cubic BAs (F-43m), magnesium interstitial defect (Mg_i) / DFT (r2SCAN) (remark: a lower state may be missing) / unpaired electron number in the q = +2 state: 0.0 / unpaired electron number in the q = +1 state: 1 / local magnetic moment on the Mg atom in charge state +1, within its PAW sphere: 0.01 μB
alpha-As2Te3 (C2/m), Sn on As's site, on the 4i site with 6 Te neighbours at a mean 2.87 Å / r²SCAN+rVV10 / unpaired electron number in the q = +1 state: 0.0 / unpaired electron number in the q = 0 state: 1 / unpaired electron number in the q = -1 state: 0.0 / local magnetic moment on the Sn atom in charge state 0, within its PAW sphere: 0.09 μB